crystal	system	theory	remark	result
clean Si(111)-2×2 with adatoms	band of the antisymmetric deformation of SiH3 bonded to Si (2 modes per cell) at the reacting site after the step SiH4(g) → SiH3* + H* (at an adatom and the nearest rest atom (bare Si and bare Si)), 1.5 nm² cell	rev-vdW-DF2	not checked against measurements; the product may have lower forms	integrated IR absorption intensity per cell, polarised along the surface normal 0.0 km/mol
hydroxylated (001)-oriented monoclinic HfO$_2$ surface with 7.6 × 10¹⁴ bridging OH/cm²	band of the bend of OH bonded to two Hf (the 2nd highest in wavenumber of 3 such; one mode per cell) at the reacting site after the step O-H* + SiMe3(NMe2) → O-SiMe3* + HNMe2, supercell cross-section 1.1 nm²	GGA-PBEsol	not checked against measurements; the product may have lower forms; rough, from few k-points	per-cell infrared absorption intensity summed over x and y in the surface plane 130 km/mol
low-cristobalite SiO$_2$(101) (single-silanol coverage: 4.9 nm⁻²)	band of the antisymmetric Mo-Cl stretch of Cl bonded to Mo (one mode per cell) at the reacting site after the step O-MoCl4* + H2O → O-MoCl3(OH)* + HCl (earlier: MoCl5 binds at O-H and loses Cl as HCl), supercell cross-section 1.6 nm²	r2SCAN+rVV10	not checked against measurements; the product may have lower forms; less sure, as it couples to atoms that were held	integrated IR absorption intensity per cell, polarised along the surface normal 4.8 km/mol
(0001)-oriented β-Si$_3$N$_4$ with 6.0 NH$_2$ and 6.0 NH surface species per nm²	band of the antisymmetric N-H stretch of weakly hydrogen-bonded NH2 bonded to Si (one mode per cell) at the reacting site after the step N-MoCl4* + NH3 → N-MoCl3(NH2)* + HCl (earlier: MoCl5 binds at N-H and loses Cl as HCl; one surface proton had also moved), supercell cross-section 1.5 nm²	rev-vdW-DF2	not checked against measurements; the product may have lower forms	integrated IR absorption intensity per cell, polarised along the surface normal 5.8 km/mol
AlN(10-10), with one NH2 on each top Al and one H on each top N	band of the C-H stretch of CH2 bonded to C and N (the 3rd highest in wavenumber of 3 such; 4 modes per cell) at the reacting site after the step N-H* + Hf(NEtMe)4 → N-Hf(NEtMe)3* + HNEtMe, 0.9 nm² cell	r2SCAN+rVV10	not checked against measurements; noisy force constants; the product may have lower forms	integrated IR absorption intensity per cell, polarised along the surface normal 67 km/mol
H-covered Ge(001)-2×1	band of the bend of GeH bonded to two Ge (mixed with the bend of H bonded to two Ge; the lower in wavenumber of 2 such; one mode per cell) at the reacting site after the step H* + H* → H2(g) (with both atoms from the first of two neighbouring top atoms that aren't dimerised (GeH-H and GeH-H); each site atom also has an outer H), 2.6 nm² cell	r2SCAN+rVV10	not checked against measurements; this method's intensities are noisy on Si and Ge, and weak ones by twofold or more; the product may have lower forms	integrated IR absorption intensity per cell, polarised along the surface normal 0.0 km/mol
otherwise H-covered 3C-SiC(001)-2×1	band of the Si-H stretch of SiH bonded to two C and Si (one mode per cell) at the reacting site after the step C2H2(g) → C2H2* (at the two atoms of one dimer (bare Si and bare Si)), supercell cross-section 1.5 nm²	r2SCAN+rVV10	not checked against measurements; the product may have lower forms	integrated IR absorption intensity per cell, polarised along the surface normal 12 km/mol
hydroxyl-terminated α-Al$_2$O$_3$(0001) (15.3 μ-OH/nm²)	band of the skeletal bend at C bonded to three C and Hf (mixed with the skeletal bend at CH bonded to two C and Hf; one mode per cell) at the reacting site after the step O-H* + Hf(MeCp)2Me(OMe) → O-Hf(MeCp)2(OMe)* + CH4, supercell cross-section 1.4 nm²	GGA-PBEsol	not checked against measurements; the product may have lower forms	integrated IR absorption intensity per cell, polarised along the surface normal 1.6 km/mol